Simulation summary

crystal	symmetry	functional	result
K3NbO8	I-42m	r²SCAN shifted to the HSE06 gap	refractive index at 589 nm (across c) 1.69; refractive index at 589 nm (along c) 1.78
Br8NpPb2Tl	P2/m	r²SCAN+U	mean Bader basin volume (Tl) 32.9 Å³; mean Bader basin volume (Pb) 26.5 Å³; mean Bader basin volume (Np) 22.4 Å³; mean Bader basin volume (Br) 42.1 Å³
C9H19AlN2	Pmmn	r²SCAN+rVV10	mean Bader basin volume (N) 13.8 Å³; mean Bader basin volume (H) 6.8 Å³; mean Bader basin volume (Al) 4.4 Å³; mean Bader basin volume (C) 10.8 Å³
MnNiO6Y2	C2/m	r²SCAN+U	elastic constant (C11) 291 GPa; elastic constant (C12) 100 GPa; elastic constant (C13) 146 GPa; elastic constant (C22) 301 GPa; elastic constant (C23) 138 GPa; elastic constant (C33) 315 GPa
C18H22N4O8	P-1	r²SCAN+rVV10	mean Bader basin volume (C) 9.5 Å³; mean Bader basin volume (H) 4.1 Å³; mean Bader basin volume (O) 17.0 Å³; mean Bader basin volume (N) 13.2 Å³
Al4Ba2GaSi3	P-4m2	r²SCAN	mean Bader charge (Ba) 1.20 e; mean Bader charge (Ga) -1.23 e; mean Bader charge (Al) 1.24 e; mean Bader charge (Si) -2.03 e
AgCa2In3	Pmm2	r²SCAN	colour CIELAB (L*) 81; colour CIELAB (a*) 4; colour CIELAB (b*) 5; colour CIELAB (C*) 6
NbZr5	Cmmm	r²SCAN	plasma frequency 4.60 eV; rms Fermi velocity 3.45 ×10⁵ m/s; resistivity times mean free path 8.54 ×10⁻¹⁶ Ω m²; lowest plasma frequency 4.02 eV; highest plasma frequency 5.31 eV; resistivity times mean free path along best axis 6.48 ×10⁻¹⁶ Ω m²
As2Zr	Pnma	r²SCAN	colour CIELAB (L*) 76; colour CIELAB (a*) 0.00; colour CIELAB (b*) -1; colour CIELAB (C*) 1
EuLi4N2	I4_1/amd	r²SCAN	net moment 1.0 μB per atom
BaIn2IrMg	P4/mmm	r²SCAN	mean interband ε2 from 800 to 2500 nm 9.2
Ba4GaIn3	Pmm2	r²SCAN	plasma frequency 0.95 eV; rms Fermi velocity 2.08 ×10⁵ m/s; resistivity times mean free path 123 ×10⁻¹⁶ Ω m²; lowest plasma frequency 0.71 eV; highest plasma frequency 1.20 eV; resistivity times mean free path along best axis 77.4 ×10⁻¹⁶ Ω m²